Simulation summary

Crystal & System & Method & Remark & Result \\
\hline
Si(111), with one H on each top Si atom & reaction Si-H* + GaMe3 → Si-GaMe2* + CH4 (ligand exchange on a hydrogen-ended surface), 1.15 nm² cell & rev-vdW-DF2//r2SCAN+rVV10 & not checked against measurements & E(TS) − E(adsorbed reactants) 1.09 eV; TS energy relative to isolated reactants 0.69 eV; E(TS) − E(adsorbed products) 1.74 eV; overall activation energy (maximum energy increase from any state to any later state, including desorption) 1.09 eV \\
hydroxylated α-cristobalite SiO2(101) with 4.9 single silanols per nm² & reaction O-H* + Hf(NEtMe)4 → O-Hf(NEtMe)3* + HNEtMe (first ligand exchange), 1.63 nm² surface cell & ωB97M-V//r2SCAN+rVV10 & r2SCAN+rVV10 missed its lab check on barriers; a barrierless path may exist; a lower path may exist & surface reaction barrier from the adsorbed reactant, E_act 0.04 eV; ETS relative to separated reactants -1.12 eV \\
otherwise Cl-covered Si(001)-2×1 & reaction CH3* + H* → CH4(g) (recombinative desorption) at the two atoms of one dimer (Ge-CH3 and Ge-H), 2.36 nm² cell & RPBE//r2SCAN+rVV10 & r2SCAN+rVV10 missed its lab check on barriers & activation energy Ea 2.24 eV; E(TS) − E(adsorbed products) 1.59 eV \\
hydroxylated monoclinic HfO2(-111), with 2.3 terminal OH and 2.3 bridging OH per nm² & reaction O-H* + AlMe3 → O-AlMe2* + CH4 (first ligand exchange), 1.31 nm² cell & rev-vdW-DF2//r2SCAN+rVV10 & r2SCAN+rVV10 missed its lab check on barriers & surface reaction barrier from the adsorbed reactant, E_act 0.54 eV; ETS relative to separated reactants -1.12 eV; reverse activation barrier measured from the adsorbed final state 1.78 eV \\
non-crystalline Al2O3 with 7.2 surface OH groups per square nanometer & reaction Ru(C6H6)(chd) → Ru(C6H6)* + chd (with further changes of bonds; Ru(C6H6)(chd) = (benzene)(1,3-cyclohexadiene)ruthenium), 1.11 nm² supercell & rev-vdW-DF2//r2SCAN+rVV10 & r2SCAN+rVV10 missed its lab check on barriers; a lower path may exist; crowded by its periodic images; includes a surface proton's move; one patch of a glass that a learned potential made; other bonds change too; the slab has a lower form & ETS − EIS, with the adsorbed state as initial state (IS) 2.05 eV \\
Al-adatom-stabilized clean AlN(000-1)-(2×2) surface & reaction H2O(g) → OH* + H* (dissociative adsorption; OH goes to the Al adatom and H to the N rest atom) at an adatom and the nearest rest atom (bare Al and bare N), 1.00 nm² surface cell & RPBE//r2SCAN+rVV10 & r2SCAN+rVV10 missed its lab check on barriers & surface reaction barrier from the adsorbed reactant, E_act 0.05 eV; ETS relative to separated reactants -0.96 eV; activation energy for the back reaction 2.37 eV; maximum uphill energy along the reaction pathway, from any state to any later one 0.05 eV \\
unpassivated Mo(110) surface & reaction MoF6 → MoF5* + F* (dissociative adsorption), 1.12 nm² surface cell & r2SCAN+rVV10 & this method missed its lab check on barriers; a barrierless path may exist; a higher saddle may lie on the way; a lower path may exist; a structure isn't fully relaxed; other bonds change too; the path was followed in a higher electronic state; the saddle covers only a later part of the step & activation barrier relative to the start of the reaction pathway 2.63 eV; ETS relative to separated reactants -3.33 eV; activation energy for the back reaction 2.30 eV \\
amorphous Si3N4 with 4.3 NH2 and 4.3 NH per nm² & reaction N-H* + Hf(OtBu)4 → N-Hf(OtBu)3* + tBuOH (Hf(OtBu)4 = tetrakis(tert-butoxo)hafnium) at a full inhibitor layer of butanal (bound by butanal → C4H8O*; 0.9 per nm²), 1.16 nm² cell & optB88-vdW//r2SCAN+rVV10 & not checked against measurements; an unconfirmed saddle; crowded by its periodic images; its edge-sharing tetrahedra may be unusually reactive; one patch of a glass that a learned potential made; the slab has a lower form & ETS − EIS, with the adsorbed state as initial state (IS) 0.76 eV \\
(111)-oriented copper with a clean surface & etch step SF6(g) → F (on 2 Cu) + F (on 3 Cu) + SF4 (on 1 Cu), where the SF4 is held only through its F, with no bond from its S to the surface (SF6 breaking its S-F bond), 0.88 nm² surface cell & r2SCAN+rVV10 & not checked against measurements; a structure isn't fully relaxed & forward activation barrier starting from the adsorbed reactant 0.50 eV; transition state energy with respect to the separated reactants 0.23 eV; energy barrier for the back reaction 2.33 eV; effective activation energy Ea,eff (largest uphill climb from any state to a later one) 0.50 eV \\
Ge(001)-(2×1):H surface, apart from the reacting sites & reaction SiH2Cl2(g) → SiH2Cl* + Cl* (dissociative adsorption) at the two atoms of one dimer (bare Ge and bare Ge), 2.56 nm² surface cell & r2SCAN+rVV10 & this method missed its lab check on barriers & surface reaction barrier from the adsorbed reactant, E_act 0.31 eV; ETS relative to separated reactants -0.10 eV; activation energy for the back reaction 1.50 eV; maximum uphill energy along the reaction pathway, from any state to any later one 0.31 eV \\
otherwise bare Si(001)-(2×1) & reaction Cl* + H* → HCl(g) (recombinative desorption) at neighbouring atoms of two dimers in one row (Si-Cl and Sn-H), 2.36 nm² surface cell & HSE06-D3(BJ)//r2SCAN+rVV10 & r2SCAN+rVV10 missed its lab check on barriers; a state with two lone dangling bonds may have a lower, spin-polarized form; the saddle may be that of another motion & forward activation energy 1.75 eV; reverse activation barrier measured from the adsorbed final state 0.00 eV; overall activation energy, largest rise from any state to a later one, with desorption included 1.83 eV \\
H-covered GaN(0001), strained by +1.5% in its plane & reaction H* + H* → H2(g) (recombinative desorption) at two neighbouring top atoms (Ga-H and Ga-H), H on three top atoms in four, 1.08 nm² cell & RPBE//r2SCAN+rVV10 & r2SCAN+rVV10 missed its lab check on barriers & forward activation energy 2.28 eV; reverse activation barrier measured from the adsorbed final state 0.27 eV \\
clean (110) facet of W & reaction thiophene → C4H3S* + H* (by C-H scission), 1.13 nm² supercell & optB88-vdW//r2SCAN+rVV10 & r2SCAN+rVV10 missed its lab check on barriers & ETS − EIS, with the adsorbed state as initial state (IS) 0.87 eV; ETS relative to the separated reactants -1.67 eV \\
bare TiN(100) & reaction BH3 → BH2* + H* (dissociative adsorption), 1.16 nm² cell & rev-vdW-DF2//r2SCAN+rVV10 & r2SCAN+rVV10 missed its lab check on barriers & surface reaction barrier from the adsorbed reactant, E_act 1.52 eV; ETS relative to separated reactants -0.83 eV; activation energy for the back reaction 0.34 eV \\
NH2/OH/NH-terminated amorphous Si2N2O (1.7, 3.4 and 3.4 groups/nm², respectively) & reaction GeH4 → GeH3* + H* (with the H going to the surface's N or O, opening one of the surface's Si-N bonds), 1.18 nm² supercell & optB88-vdW//r2SCAN+rVV10 & r2SCAN+rVV10 missed its lab check on barriers; an unconfirmed saddle; its edge-sharing tetrahedra may be unusually reactive; one patch of a glass that a learned potential made; the slab has a lower form & ETS − EIS, with the adsorbed state as initial state (IS) 1.72 eV; ETS relative to the separated reactants 1.39 eV \\
otherwise H-covered 4H-SiC(000-1) & reaction SiH3* → SiH2* + H* (decomposition of an adsorbed fragment; the group's H moves to a surface C atom that is two bonds from its site) at two neighbouring top atoms (C-SiH3 and bare C), 0.98 nm² surface cell & rev-vdW-DF2//r2SCAN+rVV10 & r2SCAN+rVV10 missed its lab check on barriers & forward activation energy 0.60 eV; activation energy for the back reaction 1.08 eV \\
hydrogenated amorphous silicon carbonitride (SiCN:H) with 39% H (modelled as Si36N22C28H54) & reaction Si-C + H2O → Si-OH + H-C of one molecule with one Si-C bond, at the bond with the lowest transition state found & r2SCAN+rVV10 & barely checked against measurements; the glass is a bond-switching model; probably about 0.2 eV too low, to judge by coupled cluster on molecules & energy barrier relative to the most stable pre-reaction complex at the bond 0.93 eV \\
(111)-oriented aluminum with a clean surface & etch step HBr(g) → Br (on 1 Al) + H (on 3 Al) (HBr breaking its H-Br bond), 1.10 nm² surface cell & r2SCAN+rVV10 & not checked against measurements & forward activation barrier starting from the adsorbed reactant 0.11 eV; transition state energy with respect to the separated reactants -0.11 eV; energy barrier for the back reaction 1.14 eV \\